PBE predicts that tin monoxide (No. 31) (remark: doubtful: it includes the strain energy of another functional's geometry) has a relative energy vs. the Cmc21 polymorph of -51.79 meV/atom.